Calculated properties

According to r2SCAN meta-GGA, CdGdCsSe$_{3}$ in Cmcm has a max. atomic moment of 6.99 μB, a saturation magnetization of 0.00 T and an energy change from FM to the most stable non-FM ordering of -2 meV per magnetic atom. At the G₀W₀@r2SCAN level, K$_{2}$Sb$_{3}$Te$_{6}$ in C2/m shows a quasiparticle band narrowing at the Fermi energy (G₀W₀ on top of r²SCAN) of -2 %, a width of the occupied bands in r²SCAN-based single-shot GW of 4.74 eV and a quasiparticle residue Z$_{F}$ at the Fermi surface in G₀W₀ starting from r2SCAN of 0.679. At the HSE06 hybrid DFT level, TiGa$_{4}$O$_{8}$ in C2/m (temperature: 300) shows a c-axis lattice thermal conductivity at 300 K from the Boltzmann transport equation with HSE06 of 7.38 W/m-K. According to r2SCAN+rVV10, the (103) surface of Ag2CdSiTe4 in I-42m has an E$_{surf}$ of 0.44 J m⁻². At the r2SCAN meta-GGA level, Cr5B2P in I4/mcm shows a formation energy of -0.35 eV atom⁻¹. At the an independent-particle absorption spectrum (r2SCAN+rVV10, shifted to HSE06's gap) level, InMgAgSe$_{3}$ in Cm shows a theoretical optical absorption edge minus bandgap of 0.17 eV, a 589 nm birefringence of 0.168 and a n at 589 nm of 2.71. According to Slack's formula on r2SCAN's elastic constants, Ta$_{4}$Ca$_{5}$O$_{15}$ in P$\bar{3}$c1 has a lattice thermal conductivity estimated with the Slack equation at 300 K of 4.7 W/m-K. At the r2SCAN meta-GGA level, a (10$\bar{1}$0) slab of Bi$_{2}$CoZr$_{6}$ in P$\bar{6}$2m (treated as non-magnetic) shows an E$_{surf}$ of 1.32 J m⁻².